Simulation summary

Within rev-vdW-DF2, the reaction CH2CCH* + O* → CHCCH* + OH* on Mo(321) is found to have a C-H distance in the transition state (breaking bond) of 1.48 Å, a H-O distance in the transition state (forming bond) of 1.25 Å, a magnitude of the transition state's imaginary frequency (rigid slab) of 1538 cm-1, a net Bader charge on the adsorbate in the transition state of -2.28 e and a zero-point correction to the forward barrier of -0.12 eV.
The reaction Zr(NMe2)4 → C8H23N4Zr* + H* (by C-H scission; Zr(NMe2)4 = tetrakis(dimethylamido)zirconium) on clean (111) surface of copper (A = 0.88 nm², P = 10 Pa) was studied in transition-state theory on optB88-vdW//r2SCAN+rVV10 (remark: r2SCAN+rVV10 missed its lab check on sticking probabilities; crowded by its periodic images; with estimated vibrations), where its Arrhenius activation energy of the reaction from the adsorbed state (250 °C) equals 0.68 eV, its log10 of the rate constant of the reaction from the adsorbed state in s⁻¹ (250 °C) equals 7.7, its log10 of the reverse rate constant in s⁻¹ (250 °C) equals 11.5 and its log10 of the reaction probability per collision (250 °C) equals -0.1.
Within r2SCAN with HSE06 band edges, a carbon substitutional on gallium in GaAs (best-case growth conditions for incorporation, μ_C = 0 eV and μ_Ga = -0.9 eV with the elemental standard states as zero) (remark: the defect may not keep this charge in a larger cell; not checked against measurements) is found to have a formation energy with Fermi level at valence band top (charge -2) of 7.23 eV.
a free-standing (111) film of 5 cation layers cut from polar orthorhombic (Pca21) ZrO2 (polar axis c, at +3% biaxial strain, with 1 × (OH⁻ added on the positive face and H⁺ added on the negative face) per 49 Å² cell) was studied in r2SCAN+rVV10 (remark: not checked against measurements), where its mean bond length in cation layer 1 (counted from the polarization's positive face) equals 2.136 Å, its mean bond length in cation layer 2 (counted from the polarization's positive face) equals 2.154 Å, its mean bond length in cation layer 3 (counted from the polarization's positive face) equals 2.159 Å, its mean bond length in cation layer 4 (counted from the polarization's positive face) equals 2.158 Å and its mean bond length in cation layer 5 (counted from the polarization's positive face) equals 2.133 Å.